Formula  System  Method  Remark  E_des of the etch product [eV]
SnF4(001)  reaction Sn(Me2amd)2* + 2 F* → Sn vacancy + SnF2(Me2amd)2(g) (Me2amd = N,N'-dimethylacetamidinate) at a top Sn atom (originally bonded to 6 F), 1.65 nm² cell  HSE06-D3(BJ)//r2SCAN+rVV10  not checked against measurements  4.23